Simulation summary

According to HSE06-D3//r²SCAN+rVV10, SiMe3(NEt2) adsorbed on amorphous HfO2 with 6.7 OH per nm² (coverage 0.84 per nm², intact) (remark: not checked against measurements; one small patch, and a learned potential made the glass) has an E_ads (negative for stable adsorption) of -1.24 eV.